Simulation summary

Compound  Symmetry  Case  Functional  Result
stibnite (S3Sb2)  -  silicon substitutional on sulfur (Si_S), Wyckoff position 4c, coordinated by 3 Sb at an average distance of 2.75 Å  r2SCAN+rVV10  shortest Si–S bond length, q = +4 2.14 Å; off-center distance of the Si dopant, charge state +4 2.36 Å; shortest Si–S bond length, q = 0 2.25 Å; off-center distance of the Si dopant, charge state 0 0.70 Å; shortest Si–Sb bond length, q = -2 2.64 Å; off-center distance of the Si dopant, charge state -2 0.23 Å
galena (PbS)  Fm-3m  interstitial Si  DD-RSH-CAM  shortest Si–S bond length, q = +4 2.13 Å; shortest Si–S bond length, q = +2 2.14 Å